Computed values

r²SCAN gives C on Al's site at the threading mixed (a+c) dislocation in AlN (No. 186) (Burgers vector 1/3⟨11-23⟩, line along [0001], glide plane (1-100), lowest core structure found, one defect per 10.0 Å of line) a shortest interatomic distance from C in the bulk crystal (charge state +1) of 1.57 Å and a Löwdin charge of C in the bulk, charge state +1 of 0.46 e. r2SCAN on r2SCAN+rVV10 geometries gives intact adsorbed iPrOH on bixbyite In₂O₃ exposing an adsorbate-free (111) plane (coverage 0.56 per nm²) an adsorption-induced vacuum level shift ΔE_vac (relative to the surface without adsorbate) of -0.46 eV. transition-state theory on rev-vdW-DF2//r2SCAN+rVV10 predicts that the etch step (*O)3SiF + HCl(g) + H2O(g) → (*O)2SiClF + *OH + H2O(g) (HCl breaking the Si-O back bond, with H2O as the proton's relay) on OH-terminated SiO₂(101) (α-cristobalite, single silanols, 4.9 OH nm⁻²) (1.63 nm² cell) (remark: r2SCAN+rVV10 missed its lab check on barriers; a higher saddle may lie on the way; a proton is already shared or passed in the adsorbed state; the products lie above the transition state) has a decadic logarithm of the barrier-crossing rate constant in s⁻¹ from the adsorbed state at 25 °C of -17.3 and a decadic logarithm of the barrier-crossing rate constant in s⁻¹ from the adsorbed state at 250 °C of -3.9. rev-vdW-DF2 gives HCHO(ad) on an Ir(111) slab preloaded with 3.1 acac ligands per nm² (1.61 nm² cell, acac: acetylacetonate) (remark: the layer rearranges into a higher form than its reference, and a lower one may exist; the layer has a lower arrangement that the search missed; the search may have missed a lower arrangement of the layer) a q_ads (Bader) of -0.55 e, a work function shift upon adsorption of -0.08 eV and a top harmonic vibrational frequency of the adsorbed species of 2971 cm⁻¹. r²SCAN gives a C–C defect pair (C_P–C_P) in zinc blende InP (charge +2, atom: In with 1 C at 2.32 Å, 2 P at 2.62 Å and 1 In at 3.05 Å, 1.9 Å from the defect) (remark: leaves out electrons in basins with no nucleus) a QTAIM atomic charge of In in the ground state of 0.59 e and an In Bader charge variation ΔQ with respect to the perfect lattice of -0.23 e. r²SCAN predicts that (Zn, Hf)-codoped w-GaN with Zn on 8.33% and Hf on 8.33% of cation sites ((0001) film at +2% biaxial strain, one quasi-random Ga40Zn4Hf4N48 cell) (remark: not checked against measurements) has an a lattice parameter of 3.292 Å and a lattice constant c of 5.138 Å. HSE06 on r2SCAN geometries predicts that an O atom (bonded to 1 In and 2 Ga; 2.92 Å from the defect) at an O vacancy holding one H (charge +1; as H on metal; the missing O was bonded to 1 In and 2 Ga; nearest metals Ga at 1.9 Å, Ga at 1.9 Å, In at 2.4 Å, In at 3.4 Å and Ga at 3.5 Å) in amorphous In-Ga oxide (In:Ga = 1:1) (remark: such values missed their lab check; a learned potential made the glass) has an electric quadrupole coupling constant C_Q of the O-17 nucleus of 5.47 MHz. r²SCAN predicts that an O atom (bonded to 2 In and 2 Zn; to 1 In and 2 Zn without the defect; 3.32 Å from the defect) at interstitial H (charge -1; as a hydroxyl; nearest metals Zn at 2.4 Å, Zn at 2.5 Å, Zn at 2.8 Å, Zn at 2.8 Å and Zn at 2.8 Å) in In-Zn-O in the amorphous phase (In:Zn at. ratio 1:1) (remark: not checked against measurements; a learned potential made the glass; it may ionize in a larger cell; metals trap two of the electrons, and in HSE06 such forms are almost never as stable as charge +1; without the cell's charged background, about 0.2 eV higher per unit of positive charge; with the core hole its sign may differ) has an O 1s XPS binding energy shift (initial-state approximation) referenced to the mean of all O sites in the defect-free film of 0.09 eV and an O 1s binding energy shift in the initial-state approximation, relative to the same atom without the defect of 0.14 eV. r²SCAN predicts that Ni on the W site at the (112)[1-10] symmetric tilt grain boundary in C11b WSi₂ (substituting on the most compressed W site, one solute atom per 0.82 nm²) (remark: not checked against measurements) has a segregation energy from substitutional solution in the WSi₂ bulk (negative when the solute is bound) of -0.63 eV. transition-state theory on r2SCAN+rVV10 predicts that the etch step (*N)SiF3 + HF(g) → *NH + SiF4(g) (HF breaking the last Si-N back bond; once the site has reacted with 2 HF; the site also has a dative bond to *NH2) on β-Si₃N₄(10-10) with NH₂ and NH coverages of 4.5 and 4.5 nm⁻² (1.32 nm² cell) (remark: this method missed its lab check on barriers) has a log10 of the rate of passage through the TS in s⁻¹ per free site from the gas-phase reactant at 1 Torr and 250 °C of -0.5, a log10 of the rate of passage through the TS in s⁻¹ per free site from the gas-phase reactant at 1 Torr and 600 °C of 0.6, a decadic logarithm of the barrier-crossing rate constant in s⁻¹ from the adsorbed state at 25 °C of -5.7, a decadic logarithm of the barrier-crossing rate constant in s⁻¹ from the adsorbed state at 250 °C of 2.0 and a decadic logarithm of the barrier-crossing rate constant in s⁻¹ from the adsorbed state at 600 °C of 6.2. r2SCAN+rVV10//rev-vdW-DF2 predicts that the Ru(OH)_ads → Ru_ads + OH_ads step on the Al/Ru-terminated RuAl(110) surface (remark: the same calculation in rev-vdW-DF2 missed its lab check; the slab's lower magnetic state isn't used) has an ETS − EIS, with the adsorbed reactant as initial state of 0.53 eV. LAK on r2SCAN geometries gives an O atom (bonded to 2 Ga and 1 Zn; 3.31 Å from the defect) at interstitial H (charge +1; as a hydroxyl; nearest metals Ga at 2.3 Å, Ga at 2.8 Å, Ga at 2.9 Å, Zn at 2.9 Å and Ga at 3.1 Å) in amorphous Ga-Zn oxide (Ga:Zn = 5:1) (remark: such values missed their lab check; a learned potential made the glass; the sign means little, as η is near 1) an electric quadrupole coupling constant C_Q of the O-17 nucleus of 5.66 MHz. r2SCAN+rVV10 on r2SCAN geometries predicts that the recoil ejection of HfF from the surface of F-bearing amorphous HfO₂, rearranged (kick along the outward normal to the group HfF as a whole, which has 2 Hf-O and 3 Hf-F bonds to the surface and whose Hf lies 1.90 Å below the highest atom, 1.19 nm² cell at 0 K) (remark: not checked against measurements; a learned potential made the glass) has a rigid separation energy of neutral HfF from the surface (no atoms relaxed) of 20.31 eV. PBEsol on r2SCAN geometries gives vacancy-mediated Ni diffusion in NbSi₂ (No. 180) (on Nb's site, paired with a vacancy of Nb) (remark: not checked against measurements; an upper bound; activation energies built on it missed their lab check) a migration energy along [001] of 4.61 eV, an upper bound on the barrier to 3D long-range migration, Em of 4.77 eV and a highest saddle-point energy for solute jumps, relative to the most stable solute–vacancy pair of 2.65 eV. HISS predicts that a vacancy on the Ga site near the interface of SiO₂ on both polar surfaces of Al₀.₂₅Ga₀.₇₅N (5.8 Å into the Al0.25Ga0.75N from interface 1, the metal face, (0001), of Al0.25Ga0.75N against SiO2, at a site bonded to 4 N) (remark: one site in one model; not converged with the cell's size; an unsure charge correction; a broken-symmetry spin state; the same calculation in HSE06 missed its lab check) has an effective electron correlation energy, U_eff, of the defect in charge state -1 of 0.62 eV. GGA-PBEsol gives polar orthorhombic (Pca21) HfO2 with La on 12.5% of the cation sites and compensating vacancies on 3.12% of the O sites, with the dopants filling adjacent cation planes in turn, normal to the polar phase's c axis (stress-free, Hf28La4O62 cell, single domain, axis 1 the long one and 3 along the polarization as counted from fluorite) (remark: not checked against measurements; the polar phase is strongly distorted) a piezo coefficient d33 of -2.2 pm/V, a piezo coefficient d31 of -0.1 pm/V, a piezo coefficient d32 of -1.3 pm/V, a piezo coefficient d15 of -0.1 pm/V, a piezo coefficient d24 of 6.8 pm/V and a d33,f piezo coefficient of a clamped thin film (c-axis direction) of -2.70 pm/V.